Simulation summary

- ZnO in F-43m, +2.4% uniaxial strain along [001]: HSE06 hybrid DFT calculated bandgap 2.3 eV [experimental value: unstrained ZnO (zinc blende, F-43m): band gap = 3.27 eV]
- ReOs7 in P-6m2: SG4 average DOS within approximately ±0.4 eV of the Fermi level 0.561 states/eV per atom, mixing energy relative to Re and Os in the P63/mmc structure -43.41 meV per atom
- Au4Te2SeS in Cm: PET-MAD-S 1.6 (machine-learned potential) shear sound speed (polycrystalline) 0.891 km s⁻¹, Debye temperature from elastic wave velocities 101.1 K
- TiTaCN in P31m: GGA-PBEsol average volume per atom 11 Å^3/atom
- Hg2ZnSe3 in Imm2: r2SCAN meta-GGA (remark: doubtful: two programs disagree under PBEsol) average volume per atom 27 Å^3/atom
- NbW in Fd-3m: r2SCAN meta-GGA average DOS within approximately ±0.2 eV of the Fermi level 0.655 states/eV per atom, average band velocity magnitude at EF 7.241 10⁵ m/s, polycrystalline shear modulus in the Voigt-Reuss-Hill approximation 73.23 GPa, E_Hill 199.8 GPa, elastic stiffness constant C11 392.6 GPa, elastic stiffness constant C12 172.4 GPa
- Ga7Al in Fm-3m: GGA-PBEsol ΔHf 0.0 eV/atom
- TiTaCu in P4/nmm, at the lattice parameters of TiWCu: WC average DOS within approximately ±0.2 eV of the Fermi level 0.887 states/eV per atom